Calculated properties

formula, space group, case, method, remark, result, experiment
ordered In0.5Ga0.5Sb, P3m1, -, PBEsol, -, modulus of rigidity (Hill average) 23.87 GPa; E_Hill 61.04 GPa; elastic stiffness constant C11 79.35 GPa; elastic stiffness constant C12 31.63 GPa; elastic stiffness constant C13 23.70 GPa; elastic stiffness constant C33 97.63 GPa, -
CoCr2Se4, C2/m, "(001) surface, 5.4 Å film", PBEsol, -, DOS within ~0.2 eV of E_F 0.899 states/eV per atom, -
MgCd3Se2Te2, Cm, -, PBEsol, -, atomic volume 31 Å3/atom, -
MnCo5Ge3, P63/mcm, "Ni_{Co} (11-fold site), 1 out of 20", PET-OMat-S (machine-learned potential), not the ground state, substitution energy E_sub -0.2 eV, -
Ba2LaTaO6, R-3, "Cs_{Ba}, x_Cs = 12.5%", PBE0, -, theoretical energy separation between the highest filled and lowest empty states 0.000 eV; net spin magnetization integrated over the cell 1 μB; maximum local spin moment 0.112 μB, -
BaInTeO6, P312, "neutral V_{O}, 27-atom supercell, referenced to the pure elements", MACE-MPA-0 (machine-learned potential), -, formation energy E_f -0.8 eV, -
PdAu2In, I-4m2, "Zn_{In}, 1 out of 8", r²SCAN+SOC, -, DOS within ~0.4 eV of E_F 0.325 states/eV per atom, -
LaYGe3(0 0 1) surface, Cmcm, slab thickness = 6.0 Å, r2SCAN, -, surface energy 1.0 J m-2, -
AgGa3Al, P63mc, -, r2SCAN, doubtful, DOS within ~0.2 eV of E_F 0.316 states/eV per atom, -
SrTiN2, -, "(100) surface slab, approximately 10 Å thick, with Ge on the outermost Ti sites", HSE06, -, E_vac − E_CBM 2.6 eV, -
Ca2RuIrSn4, Amm2, -, HISS, -, DOS within ~0.4 eV of E_F 0.335 states/eV per atom, -
Hf3PtCu2Zn3, P-62m, "Cd_{Zn}, x_Cd = 11.1%", r2SCAN, -, DOS within ~0.4 eV of E_F 0.637 states/eV per atom, -
SrMg2P2O8, P-3, "(10-11) surface, 11.8 Å film", HSE12s, -, theoretical band gap 6.3 eV, -
NaMg2AlSe4, I-42m, -, PBEsol, -, bulk modulus B 39 GPa, -
BaPdTe, I41md, -, HSE06, -, theoretical band gap 1.0 eV, -
ordered YGa0.2Al0.8, P4/mmm, -, MACE-MPA-0 (machine-learned potential), -, bulk modulus B 64 GPa, -
BaPdAg2Ga4(10-10) surface, R-3m, slab thickness = 6.3 Å, LDA, -, work function φ 3.7 eV, -
AuPS2, Pm, "sheet, 1 layer", HSEsol, doubtful, E_vac − E_CBM 3.7 eV, -
YPd5Ga, P4/mmm, "Al_{Ga}, 1 out of 4", r2SCAN, -, substitution energy E_sub -0.4 eV, -
La12Y3Sc, P4/mmm, "neutral La interstitial, 32-atom cell", LDA, -, DOS within ~0.4 eV of E_F 1.393 states/eV per atom, -
Fe2Pt5Ni3, P4/mmm, "Cu_{Ni} (site 1 of 2), x_Cu = 16.7%", PBEsol, -, DOS within ~0.4 eV of E_F 1.232 states/eV per atom; spin polarisation near the Fermi level -23.54 %; net spin magnetization integrated over the cell 17.5 μB; maximum local spin moment 2.916 μB, -
NbIr3(10-10) surface, P63/mmc, slab thickness = 9.6 Å, LDA, -, DOS within ~0.2 eV of E_F 0.885 states/eV per atom, -
beta-dichromium nitride, -, -, PBEsol, -, unit cell dimension a 4.720 Å; c lattice constant 4.356 Å, "a = 4.805, c = 4.479 Å (hexagonal, 298 K)"
scheelite-type LiBiF4(0 0 1) surface, -, slab thickness = 5.6 Å, LDA, -, theoretical band gap 4.2 eV, -
WSiC2, R3m, "Sb substituting for W (site 2 of 4), 25% Sb", r2SCAN, doubtful, c lattice constant 66.23 Å, -
MnCr2TaO8, Cmmm, "(010) surface, 9.6 Å film", PBEsol, not the ground state, DOS within ~0.2 eV of E_F 0.413 states/eV per atom; spin polarisation near the Fermi level 76.10 %; maximum local spin moment 2.720 μB, -
Nb2Mo2O11, R-3m, -, r²SCAN+D3(BJ), -, theoretical band gap 2.6 eV, -
YbRu2Ge2, I4/mmm, -, LAK, -, DOS within ~0.4 eV of E_F 0.451 states/eV per atom, -
GaBN2(11-20) surface, P3m1, slab thickness = 8.6 Å, mTASK, -, E_vac − E_CBM 1.6 eV, -
Ba2SrMg, P4mm, "(110) surface, 6.0 Å film", BEEF-vdW, -, DOS within ~0.2 eV of E_F 1.421 states/eV per atom, -
ordered CdS0.2Te0.8(0 1 0) surface, Cm, slab thickness = 4.5 Å, r2SCAN, -, ionisation energy 5.7 eV, -
PtNiAl3, P21/m, -, SG4, -, atomic volume 15 Å3/atom, -